Computed values

Within HSE06, Zr_Y in Ag1 C1 Ru1 Y2 (P4/mmm) (1 in 12) is found to have a substitution energy of 0.28 eV.

Within r2SCAN, Zn_Ge in Co2 Ge1 P1 Sr1 (I4mm) (1 in 5) is found to have a substitution energy of 0.85 eV.

Within PBEsol, Mn substituting for Ti in TiPdGe (P31m) (1 in 9) is found to have a substitution energy of 1.79 eV.

In_Al in Al4 Hf1 Ti2 (I4/mmm) (1 in 16) was studied in MS2 (remark: doubtful: it includes the strain energy of another functional's geometry), where its substitution energy equals 0.52 eV.